Formula  Space group  Case  Method  Remark  Result
wurtzite GaN with Be on 8.33% of the cation sites and O on 8.33% of the anion sites  -  stress-free, one quasi-random Ga44Be4N44O4 cell  HSE06 hybrid DFT  the same calculation in r2SCAN+rVV10 missed its lab check  high-frequency dielectric constant perpendicular to the c axis 4.88; electronic contribution-only relative permittivity ε_∞,33, 3 ∥ c 5.00
amorphous HfO2 with 6.7 OH/nm²  -  reaction O-H* + Hf(NMe2)4 → O-Hf(NMe2)3* + HNMe2 (Hf(NMe2)4 = tetrakis(dimethylamido)hafnium) at a full inhibitor layer of (diethylamino)trimethylsilane (bound by SiMe3(NEt2) + H* → SiC3H9* + C4H11N; 2.5 per nm²), less one molecule per cell,, 1.19 nm² surface unit cell  rev-vdW-DF2//r2SCAN+rVV10  not checked against measurements; includes a rearrangement of the surface; one patch of a glass that a learned potential made  overall reaction energy, separated reactants to separated products -1.15 eV
In-substituted wurtzite GaN (16.7% cation-site substitution)  -  (0001)-oriented film at -1% biaxial strain, single Ga40In8N48 special quasirandom structure  DFT-LDA  the same calculation in r2SCAN+rVV10 missed its lab check  high-frequency dielectric constant perpendicular to the c axis 5.95; electronic contribution-only relative permittivity ε_∞,33, 3 ∥ c 6.23
zb-Al0.67Sc0.33N:B with B on 4.17% of cation sites  -  zero stress, one Al30Sc16B2N48 special quasirandom structure (SQS)  HSE06 on r2SCAN+rVV10 geometries  this method missed its lab check  calculated energy band gap (counting any defect levels) 3.85 eV
alpha-quartz SiO2  P3221  interstitial C, net spin 1 μB at charge +1 and 0 μB at charge 0  HSE06 hybrid DFT  one charge is never the lowest (negative U); the same atoms are lower as another defect  (+1/0) charge transition level above the VBM 2.55 eV; (+1/0) charge transition level below the CBM 5.27 eV
thermal ALD of CoSi on Co/Si-terminated CoSi(100) from CoCl2, then SiHCl3, then H2  -  doses: 10 Pa for 2 s then 100 Pa for 10 s then 100 Pa for 10 s, with 5 s purges  a mean-field microkinetic model on RPBE//rev-vdW-DF2 (worse than guessing on published processes)  this model missed its lab check; growth from the precursor alone may be false; some by-products' volatility is assumed; self-limited growth, off the film's composition; not yet steady  net Co deposition per ALD cycle at 100 °C 0.20 atoms/nm²; net Si deposition per ALD cycle at 100 °C 0.016 atoms/nm²
gas-phase dissociation NbMe⁻ → Nb⁻ + CH3  -  -  ωB97M-V//ωB97X-D3(BJ)  not checked against measurements; a ground state's spin is unsure; an atom's spin-orbit lowering may be too small  dissociation energy at 0 K 2.49 eV
fluorinated wurtzite ZnO (10-10) surface with an F coverage of 11.9 nm⁻²  -  reaction Zn(NH2)2* → Zn vacancy + Zn(NH2)2(g) at a top Zn atom (originally bonded to 4 F and 1 O), surface unit cell of 1.34 nm²  RPBE//r2SCAN+rVV10  not checked against measurements; the surface is metastable, as it has a lower form  etch product desorption energy 2.11 eV